DFT results

According to r2SCAN meta-GGA, orthorhombic CaPd₂AsP₃ (Imm2) has a lowest ω_opt(Γ) (< 0 if imaginary) of 53.46 cm-1. According to MN15, CaMg2NSb (P4/mmm) has a theoretical smallest valence-to-conduction band gap at the same k-point of 2.284 eV and a median of the energy distribution of optical transitions of 5.689 eV. According to PET-OMat-S (machine-learned potential), tetragonal Mg₂NbRh₄In (P4/mmm) (remark: without LO-TO splitting) has a maximum zone-center phonon frequency (no LO-TO splitting) of 316 cm-1. According to MS-PBEl, trigonal Pd₃Si₂ (P3̄m1) has an electronic density of states near the Fermi level (within about 0.2 eV) of 0.484 states/eV per atom. At the DFT (PBEsol) level, monoclinic Cd₂Zn₄SOTe₄ (C2) (remark: without LO-TO splitting) shows a maximum zone-center phonon frequency (no LO-TO splitting) of 367 cm-1. At the r²SCAN+rVV10+SOC level, trigonal MnNiPdO₆ (P312) shows a magnetization M of 0.33 μ_B/atom. At the PET-OMat-S (machine-learned potential) level, Ga5AlPBi5 (P3m1) shows a bulk modulus B of 37 GPa. At the DFT (PBEsol) level, trigonal TaMo₅ (P3̄m1) (remark: without LO-TO splitting) shows a maximum zone-center phonon frequency (no LO-TO splitting) of 242 cm-1.